{"compound": "Cu7Ni5", "space_group": "Cmmm, orthorhombic", "method": "r²SCAN", "remark": "the magnetic order is undecided", "largest atomic moment [μB]": 0.59, "magnetisation [T]": 0.20, "size of the spin polarisation at Fermi level [%]": 49, "lead of parallel spins over the best other order [meV per magnetic atom]": 2}
{"compound": "NbO6SnY", "space_group": "P21/c, monoclinic", "method": "r²SCAN", "density [g/cm³]": 5.92, "cohesive energy [eV/atom]": 6.31}
{"compound": "AlInPd3Pt", "space_group": "Pmn21, orthorhombic", "system": "(1 2 0) face", "method": "r2SCAN+rVV10", "surface energy [J/m2]": 1.66}
{"compound": "Ra2PO2N2H", "space_group": "Cmc21", "method": "r2SCAN+rVV10", "density [g/cm³]": 7.23, "energy above competing phases [meV/atom]": 86, "cohesive energy [eV/atom]": 4.81}
{"compound": "Cd16OTe31Zn16", "space_group": "Cmm2, orthorhombic", "method": "HSEsol", "density [g/cm³]": 5.87, "energy above competing phases [meV/atom]": 39}
{"compound": "HoSc3Se", "space_group": "Pbcm, orthorhombic", "method": "r²SCAN", "density [g/cm³]": 5.06, "energy above competing phases [meV/atom]": 27, "states at Fermi level [per eV per atom]": 0.62}
{"compound": "Rh3SbTe2", "space_group": "P63/mmc, hexagonal", "system": "(10-10) face", "method": "r²SCAN", "remark": "on (10−10), next to Rh", "energy of H2's fragments side by side in r2SCAN [eV]": 0.05, "transition-state energy for splitting H2 in r2SCAN [eV]": 0.07}
{"compound": "BiO2SSb", "space_group": "P21, monoclinic", "method": "r²SCAN", "volume [Å³/atom]": 22.1}
{"compound": "Nb3O8Tl", "space_group": "Immm, orthorhombic", "method": "r²SCAN", "formation energy [eV/atom]": -2.65}
{"compound": "copper chromate", "space_group": "Pnma, orthorhombic", "system": "(2 1 0) face", "method": "r2SCAN+U+rVV10", "surface energy [J/m2]": 0.78}
{"compound": "HfRe2TaV2", "space_group": "Imm2, orthorhombic", "method": "r²SCAN", "volume [Å³/atom]": 16.0}
{"compound": "Ti7Al13", "space_group": "Pmmm", "system": "interstitial H", "method": "r²SCAN", "binding energy of one added H atom [eV]": 0.97, "volume that one added H atom takes up [Å³]": 0.4, "change of the cell's net moment with one H atom added [μB]": 0.28}
{"compound": "CScZr", "space_group": "P4/nmm, tetragonal", "method": "r²SCAN", "remark": "the magnetic order is undecided", "largest atomic moment [μB]": 0.21, "magnetisation [T]": 0.13, "size of the spin polarisation at Fermi level [%]": 28, "lead of parallel spins over the best other order [meV per magnetic atom]": 1}
{"compound": "Ba4CuLi3P4", "space_group": "P63/mmc, hexagonal", "system": "gap: HSE06, wavelength: 589, thickness: 500", "method": "r2SCAN+rVV10 with independent particles and HSE06's gap", "spread of the onset of absorption between polarisations [eV]": 0.26, "absorption coefficient at 589 nm [per μm]": 8.86, "limiting solar efficiency of a film 500 nm thick [%]": 21.8, "electronic permittivity by independent particles": 8.04}
{"compound": "InPtSn", "space_group": "F-43m, cubic", "method": "r2SCAN+rVV10", "calculated band gap [eV]": 0.00}
{"compound": "Sc2ZrN", "space_group": "P63/mmc", "system": "neutral N vacancy, N-rich", "method": "r²SCAN", "formation energy [eV]": 4.63}